Calculated properties

According to r²SCAN+rVV10, naphthalene (C10H8) has a volumetric mass density of 1.30 g/cm^3, a ΔE vs. competing phases of 138 meV per atom and a crystal binding energy relative to isolated atoms of 5.33 eV per atom.

At the DFT (PBEsol) level, Bi3ZrIr4O14 (R-3m) shows a volumetric mass density of 10.72 g/cm^3, a ΔE vs. competing phases of 50 meV per atom and a total DOS at the Fermi energy of 0.37 per eV per atom.

According to r²SCAN0, Ca11La3Sm2O14 (P4mm) has a formation energy from the elements of -2.94 eV per atom.

At the PBEsol+DMFT at 600 K level, YTiRuO6 (#163) (double counting: following, bands: pbesol, kelvin: 600) shows a percentage of magnetic-ion-derived states at the poorer edge of the DMFT gap Eg, reported as 0 if Eg is zero or set by a wide band of 51 %.

According to DFT (r2SCAN), TcAu2Tl5 (#150) (treated as non-magnetic) has a cell volume per atom of 26.6 Å^3/atom.

According to DFT (r2SCAN), Li3IrO3 (#71) has a calculated bandgap of 0.66 eV.

At the r²SCAN+rVV10 level, Li8AsCl5 (#12) shows a volumetric mass density of 1.86 g/cm^3, a ΔE vs. competing phases of 84 meV per atom and a crystal binding energy relative to isolated atoms of 3.28 eV per atom.

According to r²SCAN+rVV10, elpasolite Cs2KEuF6 has a calculated bandgap of 0.97 eV.

At the DFT (r2SCAN) level, Y2Fe3Ru (#166) shows a cell volume per atom of 17.1 Å^3/atom.

At the r²SCAN+U level, NbMoO4 (#29) shows a cell volume per atom of 12.0 Å^3/atom.

At the r²SCAN+U+rVV10 level, VSbO4Se (#3) (remark: the magnetic order is undecided) shows a magnetization M of 0.17 μ_B/atom.

At the r²SCAN+rVV10 level, LaGaTe3 (#62) shows a magnetization M of 0.00 μ_B/atom.

According to DFT (r2SCAN), Y2Si5 (#123) has a magnetization M of 0.00 μ_B/atom.

According to DFT (r2SCAN), TiC10 (#65) has a cell volume per atom of 8.9 Å^3/atom.

According to DFT (PBEsol), NiZn3 (#221) (compare: mixture) has a volume calculated with the PBEsol functional of 12.42 Å^3/atom and a PBEsol formation enthalpy ΔHf at 0 K of -0.173 eV per atom.

At the G0W0 with the Bethe-Salpeter equation (from r²SCAN) level, Li2SiO3 (Cmc21) shows an energy of the lowest-lying direct excitonic state at the G₀W₀+BSE level of 8.12 eV and a calculated binding energy of the exciton associated with the optical gap of 1.22 eV.